NiBiTe [Pmn2_1] / MACE-MPA-0 (machine-learned potential) / bulk modulus: 70 GPa